Simulation summary

According to r2SCAN+U, K2CuMnCl6 (space group I4/mmm) has a net magnetization of 0.40 Bohr magnetons per atom.

According to r²SCAN, Ti6MnBi2 (space group P-62m) has a ⟨μ_spin(Mn)⟩ including induced moments of 2.28 μ_B.

At the r²SCAN level, orthorhombic Rh₅Sb (space group Cmmm) shows an intraband plasma frequency of 4.21 eV, a r.m.s. Fermi speed of 3.02 ×10⁵ m/s, an interconnect figure of merit ρλ of 9.11 ×10⁻¹⁶ Ω m², a lowest plasma frequency ωp of 3.12 eV, a maximum plasma frequency of 4.87 eV and a resistivity–mean free path product along the best axis of 7.01 ×10⁻¹⁶ Ω m².

According to r2SCAN+rVV10 shifted to the HSE06 gap, tetragonal Cs₅Br₄F (space group I4) has a lowest photon energy with direct absorption coefficient α_dir ≥ 1 μm⁻¹ of 5.54 eV, a theoretical blueshift of the absorption onset from the bandgap of 0.04 eV, a lowest photon energy with direct absorption coefficient α_dir ≥ 10 μm⁻¹ of 6.19 eV, a 589 nm absorption coefficient due to k-conserving transitions of 0.00 per μm and a maximum theoretical PV efficiency for a 0.5-micrometer-thick absorber (direct absorption only) of 0.0 %.